Simulation summary

With B3LYP-D4/C-PCM, we obtain for the first transition state in the aqueous cleavage of the In-N bond of In(OH)2(H2O)-NHIn(OH)2(H2O) (a cluster model of InN) by H2O2 (keeping its O-O bond) (3 further explicit waters, etchant at 1 mol/L, a path on which the metal first binds the new group; at this point: In-O forms and H transfer) an interatomic distance r(In-N) for the bond to the departing group of 2.145 Å, an imaginary frequency magnitude of 80 1/cm, an incipient In–O bond length of 3.113 Å and an angle between the forming bond and the leaving-group bond of 99 degrees. Calculations on the second saddle point along the reaction path for In–N bond rupture by H<sub>3</sub>PO<sub>4</sub> in water-solvated In(OH)<sub>2</sub>(H<sub>2</sub>O)-NH<sub>2</sub> (cluster model for InN) (3 further explicit waters, etchant at 1 mol/L, a path on which the metal first binds the new group; at this point: In-N breaks) with B3LYP-D4/C-PCM yield an interatomic distance r(In-N) for the bond to the departing group of 3.003 Å and an imaginary frequency magnitude of 162 1/cm. With ωB97X-D3(BJ), we obtain for the protolytic elimination of CH<sub>4</sub> from In(CH<sub>3</sub>)<sub>3</sub> + N<sub>2</sub>H<sub>4</sub> to form In(NH<sub>2</sub>NH)(CH<sub>3</sub>)<sub>2</sub> in the gas phase a d(In–N) of the new bond in the first product of 2.03 Å, a MBO of the newly formed In–N bond in product 1 of 1.03, a partial atomic charge (Hirshfeld) on In in product 1 of 0.61 e, a distance between the newly bonded H and C atoms in the second product of 1.10 Å and a second-product Mayer bond order for the newly created H–C bond of 1.00. With ωB97X-D3(BJ), we obtain for gaseous In(Me-amd)⁺ (doublet, cation of: (N,N'-dimethylacetamidinato)indium) a distance from central In to ligand N of 2.585 Å and a N-In-N bond angle of 50 degrees. With B3LYP-D4/C-PCM, we obtain for the second transition state in the aqueous oxidation of the In-N bond of InCl2(H2O)-NH2 (a cluster model of InN) by H2O2 (3 further explicit waters, etchant at 1 mol/L, multistep oxidation; at this point: In-O forms, N-O forms, In-N breaks and O-O breaks) an interatomic distance r(In-N) for the bond to the departing group of 3.437 Å, an imaginary frequency magnitude of 420 1/cm, an incipient In–O bond length of 2.282 Å and an angle between the forming bond and the leaving-group bond of 83 degrees. Calculations on gaseous In(hmds) (name: (bis(trimethylsilyl)amido)indium) with ωB97X-D3(BJ) yield an In–N separation of 2.109 Å. With ωB97X-D3(BJ), we obtain for gaseous In(NMe3)⁺ (singlet, cation of: (trimethylamine)indium) an In–N separation of 2.393 Å. Calculations on the fourth transition state in the aqueous oxidation of the In-N bond of In(OH)2(H2O)-NH2 (a cluster model of InN) by Br2 (3 further explicit waters, etchant at 1 mol/L, multistep oxidation; at this point: In-N breaks) with B3LYP-D4/C-PCM yield an interatomic distance r(In-N) for the bond to the departing group of 3.316 Å and an imaginary frequency magnitude of 89 1/cm. Calculations on gaseous In(NH3)⁻ (triplet, in loosely held pieces, anion of: ammineindium) with ωB97X-D3(BJ) yield an In–N separation of 3.346 Å. With B3LYP-D4/C-PCM, we obtain for the second transition state in the aqueous cleavage of the In-N bond of In(OH)F(H2O)-NHIn(OH)2(H2O) (a cluster model of InN) by HCl (3 further explicit waters, etchant at 1 mol/L, its parts already together, a path on which the metal first binds the new group; at this point: In-N breaks) an interatomic distance r(In-N) for the bond to the departing group of 3.160 Å and an imaginary frequency magnitude of 125 1/cm. Calculations on the first transition state in the aqueous cleavage of the In-N bond of In(OH)2(H2O)-NH2 (a cluster model of InN) by H3PO4 (3 further explicit waters, etchant at 1 mol/L, a path on which the metal first binds the new group; at this point: In-O forms) with B3LYP-D4/C-PCM yield an interatomic distance r(In-N) for the bond to the departing group of 2.215 Å, an imaginary frequency magnitude of 74 1/cm, an incipient In–O bond length of 2.962 Å and an angle between the forming bond and the leaving-group bond of 160 degrees. With B3LYP-D4/C-PCM, we obtain for aqueous In(OH)F(H2O)-NHIn(OH)2(H2O) (before any attack on the bond shown by the dash, its lowest tautomer has a proton moved) an interatomic distance r(In-N) for the bond to the departing group of 2.165 Å. With B3LYP-D4/C-PCM, we obtain for the first transition state of In-N bond breaking in the aqueous etching of InN by H<sub>3</sub>PO<sub>4</sub> (modeled with the InCl<sub>2</sub>(H<sub>2</sub>O)-NH<sub>2</sub> cluster) (3 further explicit waters, etchant at 1 mol/L, a path on which the metal first binds the new group; at this point: In-O forms) an interatomic distance r(In-N) for the bond to the departing group of 2.209 Å, an imaginary frequency magnitude of 66 1/cm, an incipient In–O bond length of 3.250 Å and an angle between the forming bond and the leaving-group bond of 59 degrees. With ωB97X-D3(BJ), we obtain for gaseous In(NHMe)3 (name: tris(methylamido)indium) a distance from central In to ligand N of 2.010 Å and a N-In-N bond angle of 120 degrees. With B3LYP-D4/C-PCM, we obtain for the transition state in the aqueous cleavage of the In-N bond of InCl2(H2O)-NH2 (a cluster model of InN) by water (3 further explicit waters, in pure water, hydrolysis; at this point: In-N breaks) an interatomic distance r(In-N) for the bond to the departing group of 3.005 Å and an imaginary frequency magnitude of 151 1/cm. Calculations on the first reaction intermediate formed when H<sub>3</sub>PO<sub>4</sub> breaks the In-N bond of In(OH)<sub>2</sub>(H<sub>2</sub>O)-NHIn(OH)<sub>2</sub>(H<sub>2</sub>O) (a model cluster for InN) in water (3 further explicit waters, etchant at 1 mol/L, a path on which the metal first binds the new group; at this point: with the bond whole and a new group other than water on the metal) with B3LYP-D4/C-PCM yield an interatomic distance r(In-N) for the bond to the departing group of 2.159 Å.